DFT results

## In4AlAs2P3 (Imm2)
DFT (PBEsol) results
longitudinal wave speed c$_L$ in a polycrystal: 4.762 km s⁻¹
S-wave velocity of the polycrystalline material: 2.590 km s⁻¹
θ$_D$ from the mean sound velocity: 292.8 K

## monoclinic CsRb$_3$Pb$_4$Br$_{12}$ (Pm)
DFT (PBEsol) results
longitudinal wave speed c$_L$ in a polycrystal: 2.223 km s⁻¹
S-wave velocity of the polycrystalline material: 1.184 km s⁻¹
θ$_D$ from the mean sound velocity: 120.2 K

## orthorhombic TiWRuAl$_3$ (Amm2)
DFT (PBEsol) results
longitudinal wave speed c$_L$ in a polycrystal: 5.936 km s⁻¹
S-wave velocity of the polycrystalline material: 3.136 km s⁻¹
θ$_D$ from the mean sound velocity: 426.8 K

## RbKN2F (C2/m)
DFT (PBEsol) results
longitudinal wave speed c$_L$ in a polycrystal: 3.761 km s⁻¹
S-wave velocity of the polycrystalline material: 2.073 km s⁻¹
θ$_D$ from the mean sound velocity: 255.2 K

## cubic AgGa$_7$ (Fm$\bar{3}$m)
PET-OMat-S (machine-learned potential) results
longitudinal wave speed c$_L$ in a polycrystal: 3.094 km s⁻¹
S-wave velocity of the polycrystalline material: 0.938 km s⁻¹
θ$_D$ from the mean sound velocity: 119.7 K

## RhPdCuAl (F-43m)
PET-OMAD-S (machine-learned potential) results
longitudinal wave speed c$_L$ in a polycrystal: 5.305 km s⁻¹
S-wave velocity of the polycrystalline material: 2.642 km s⁻¹
θ$_D$ from the mean sound velocity: 375.0 K

## cubic Sr$_2$Pd (Fm$\bar{3}$m)
DFT (PBEsol) results
longitudinal wave speed c$_L$ in a polycrystal: 3.107 km s⁻¹
S-wave velocity of the polycrystalline material: 1.552 km s⁻¹
θ$_D$ from the mean sound velocity: 161.3 K

## monoclinic ScBi$_3$As$_4$O$_{16}$ (P2)
DFT (PBEsol) results
longitudinal wave speed c$_L$ in a polycrystal: 5.271 km s⁻¹
S-wave velocity of the polycrystalline material: 2.613 km s⁻¹
θ$_D$ from the mean sound velocity: 376.8 K

## orthorhombic VPd$_5$ (Cmmm)
DFT (PBEsol) results
longitudinal wave speed c$_L$ in a polycrystal: 5.286 km s⁻¹
S-wave velocity of the polycrystalline material: 2.662 km s⁻¹
θ$_D$ from the mean sound velocity: 366.9 K

## monoclinic ordered Ta$_{0.25}$Nb$_{0.75}$Ga (Cm)
DFT (PBEsol) results
longitudinal wave speed c$_L$ in a polycrystal: 5.444 km s⁻¹
S-wave velocity of the polycrystalline material: 2.912 km s⁻¹
θ$_D$ from the mean sound velocity: 383.4 K

## orthorhombic Ta$_5$Ru (Cmmm)
DFT (PBEsol) results
longitudinal wave speed c$_L$ in a polycrystal: 4.473 km s⁻¹
S-wave velocity of the polycrystalline material: 2.145 km s⁻¹
θ$_D$ from the mean sound velocity: 280.4 K

## monoclinic MnCrAlB$_2$ (C2/m)
DFT (PBEsol) results
longitudinal wave speed c$_L$ in a polycrystal: 9.241 km s⁻¹
S-wave velocity of the polycrystalline material: 5.630 km s⁻¹
θ$_D$ from the mean sound velocity: 889.6 K

## monoclinic MnRuAs$_4$ (P2/m)
DFT (PBEsol) results
longitudinal wave speed c$_L$ in a polycrystal: 6.116 km s⁻¹
S-wave velocity of the polycrystalline material: 3.659 km s⁻¹
θ$_D$ from the mean sound velocity: 478.8 K

## VRuSb (F-43m), on the lattice of VFeSb
DFT (PBEsol) results
longitudinal wave speed c$_L$ in a polycrystal: 6.324 km s⁻¹
S-wave velocity of the polycrystalline material: 2.462 km s⁻¹
θ$_D$ from the mean sound velocity: 332.5 K

## cubic Cs$_2$RbIrH$_6$ (Fm$\bar{3}$m)
PET-OMAD-S+D3(BJ) (machine-learned potential) results
longitudinal wave speed c$_L$ in a polycrystal: 2.947 km s⁻¹
S-wave velocity of the polycrystalline material: 1.671 km s⁻¹
θ$_D$ from the mean sound velocity: 219.0 K

## V6CuNi (Pm-3)
PET-OMat-S (machine-learned potential) results
longitudinal wave speed c$_L$ in a polycrystal: 6.366 km s⁻¹
S-wave velocity of the polycrystalline material: 3.408 km s⁻¹
θ$_D$ from the mean sound velocity: 484.0 K